Calculated properties

Pt4NiGa [Cmmm] by PET-OMat-S (machine-learned potential) => bulk modulus 214 GPa
V8Sn [I4/mmm] by DFT-PBEsol => bulk modulus 180 GPa
Fe2Pt3Ni [P4/mmm] by DFT-PBEsol => bulk modulus 236 GPa
YSc2InN4 [C2/m] by DFT-PBEsol => bulk modulus 190 GPa
Y2ZnIn [P4/mmm] by PET-MAD-S 1.6 (machine-learned potential) => bulk modulus 58 GPa
Ru3CoRh2Al6 [Cmmm] by DFT (r2SCAN) => bulk modulus 213 GPa
MgNi2Te3 [P6322] by WC => bulk modulus 83 GPa
Rb2PdBr2ClI [Amm2] by hybrid DFT (HSE06) => bulk modulus 10 GPa
Mg2Sc2Cu [I4/mmm] by PET-OMAD-S (machine-learned potential) => bulk modulus 54 GPa
CrRuIrGa [F-43m] by PET-OMat-S (machine-learned potential) (remark: not the ground state) => bulk modulus 234 GPa
Ti2Au2AlIn [Amm2] by SevenNet-0 (machine-learned potential) => bulk modulus 141 GPa
Y4Zn3Al [R-3m] by MACE-MPA-0 (machine-learned potential) => bulk modulus 59 GPa